Simulation summary

[PBE+D3] ordered GaP0.25As0.25Sb0.5 (Pm), uniaxial strain ε = -1.2% along [100]: energy relative to the unstrained structure = 0.765 meV/atom, uniaxial stress σ (positive in tension) = -0.780 GPa
[PET-OMat-S (machine-learned potential)] Ag12Sn3Sb (Pmm2), uniaxial [001] strain of +1.6%, laterally clamped: energy relative to the unstrained structure = 1.482 meV/atom, uniaxial stress σ (positive in tension) = 1.432 GPa
[SevenNet-l3i5 (machine-learned potential)] Y3Sc2InN6 (Cm), ε_biax = +2% in the (001) plane: energy relative to the unstrained structure = 11.05 meV/atom, half-trace of the in-plane stress tensor (compression negative) = 6.389 GPa
[LDA] stannite Cu2HgSiTe4, ε_biax = -3.6% in the (001) plane: energy relative to the unstrained structure = 14.86 meV/atom, half-trace of the in-plane stress tensor (compression negative) = -2.521 GPa